First-principles data

According to r²SCAN+rVV10, Mo substituting for Al (site 2 of 2) in Al2InGaO6 [R3] (1 in 8) has a total magnetization of the cell of 3 Bohr magnetons and a largest local magnetic moment (spin contribution) of 1.641 Bohr magnetons.

According to PBE, a neutral vacancy on the Zn sublattice (V_Zn) (site 1 of 3) in ordered Mg0.25Zn0.75O [Pm] (32 atoms per supercell) has a total magnetization of the cell of 2 Bohr magnetons and a largest local magnetic moment (spin contribution) of 0.268 Bohr magnetons.

According to r2SCAN, a neutral vacancy on the Zn sublattice (V_Zn) (site 2 of 3) in MgZn5O6 [R3] (24 atoms per supercell) has a total magnetization of the cell of 1.988 Bohr magnetons and a largest local magnetic moment (spin contribution) of 0.327 Bohr magnetons.

At the r²SCAN+rVV10 level, In substituting for Si in MgZnSiO4 [Imma] (1 in 8) shows a total magnetization of the cell of 1 Bohr magnetons and a largest local magnetic moment (spin contribution) of 0.056 Bohr magnetons.

At the HSEsol level, a F-on-O substitution (F_O) (site 2 of 3) in Ta2O5 [Pmmn] (10% F doping) (remark: doubtful) shows a total magnetization of the cell of 0.122 Bohr magnetons and a largest local magnetic moment (spin contribution) of 0.099 Bohr magnetons.

At the LDA level, a Pb-on-In substitution (Pb_In) in CuPt-type In0.5Ga0.5P (1 out of 7) (remark: doubtful) shows a total magnetization of the cell of 0.232 Bohr magnetons and a largest local magnetic moment (spin contribution) of 0.063 Bohr magnetons.

At the rSCAN level, a N-on-O substitution (N_O) (site 3 of 3) in ordered Hf0.4Zr0.6O2 [I4/mmm] (10% N doping) (remark: doubtful) shows a total magnetization of the cell of 1 Bohr magnetons.

At the r²SCAN+D3(BJ) level, a neutral vacancy on the Ga sublattice (V_Ga) (site 2 of 2) in GaAl2N3 [Cm] (24 atoms per supercell) shows a total magnetization of the cell of 3 Bohr magnetons and a largest local magnetic moment (spin contribution) of 0.521 Bohr magnetons.

According to PBE, a neutral lattice vacancy (V_Si) (site 2 of 3) in open-framework Si (Si24) (36 atoms per supercell) (remark: doubtful) has a total magnetization of the cell of 0.333 Bohr magnetons and a largest local magnetic moment (spin contribution) of 0.132 Bohr magnetons.

According to r2SCAN, P substituting for Te in Li3SbTe4 [P-43m] (1 in 16) has a total magnetization of the cell of 1 Bohr magnetons and a largest local magnetic moment (spin contribution) of 0.293 Bohr magnetons.

At the r2SCAN level, a F-on-O substitution (F_O) in tetragonal HfO2 (doped with 12.5% fluorine and biaxially strained by -3% in the (001) plane) (remark: doubtful) shows a total magnetization of the cell of 0.192 Bohr magnetons and a largest local magnetic moment (spin contribution) of 0.045 Bohr magnetons.

At the PBE level, P substituting for O in rhombohedral BiFeO3 [R3c] (1 in 18) shows a total magnetization of the cell of 1 Bohr magnetons and a largest local magnetic moment (spin contribution) of 3.483 Bohr magnetons.